At the r2SCAN level, Gd2USe5 (space group Pnma) shows a maximum integrated spin magnetization within an atomic sphere of 7.01 Bohr magnetons, an average spin splitting within 1 eV below the valence band maximum of 0.011 eV, an average spin splitting in the lowest 1 eV of unoccupied states of 0.002 eV and a min E(other magnetic orders) − min E(altermagnetic orders) of 0.1 meV per magnetic atom.

At the r2SCAN level, intermetallic Co2Ni3 (space group R-3m) shows an elastic stiffness C11 of 416 GPa, an elastic stiffness C12 of 155 GPa, an elastic stiffness C13 of 111 GPa, an elastic stiffness C33 of 420 GPa, an elastic stiffness C44 of 78.6 GPa and an elastic stiffness C14 of -40.5 GPa.

At the r²SCAN+rVV10 level, the potassium lithium chromium selenide K2LiCrSe4 (space group Fddd) shows a magnitude of CQ(Li) of 0.042 MHz, a frequency of the uppermost Li NQR line of 0.021 MHz, a zz component of the Cr electric-field-gradient tensor in its principal axis system of 4.39 ×10²¹ V/m², a Cr-site field-gradient asymmetry parameter of 0.77, a magnitude of CQ(Cr) of 15.9 MHz and a frequency of the uppermost Cr NQR line of 8.71 MHz.

According to r2SCAN, Na2Sn(C2O4)2 (space group C2/c) has an electron effective mass m* of 4.60 mₑ.

According to r2SCAN, NbCo2Ni (space group R-3m) has a Nb 4d projected DOS at the Fermi level (states/eV per Nb atom) of 0.19, a Co 3d projected DOS at the Fermi level (states/eV per Co atom) of 0.51 and a Ni 3d projected DOS at the Fermi level (states/eV per Ni atom) of 0.48.

At the r²SCAN+rVV10 level, Ba4AuBi2 (space group R-3m) shows a bismuth 6p occupation number per atom of 4.8 and a barycentre of the filled part of the Bi 6p band referenced to the Fermi energy of -2.13 eV.

At the r2SCAN level, the lithium cerium nitride Li2CeN2 (space group P-3m1) shows an elastic stiffness C11 of 240 GPa, an elastic stiffness C12 of 78.7 GPa, an elastic stiffness C13 of 64.1 GPa, an elastic stiffness C33 of 182 GPa, an elastic stiffness C44 of 64.6 GPa and an elastic stiffness C14 of -26.1 GPa.

According to HSE06, the silver aluminum fluoride Ag2AlF5 (space group Cmcm) has a calculated Eg (direct) of 3.74 eV and a calculated band gap with SOC of 3.65 eV.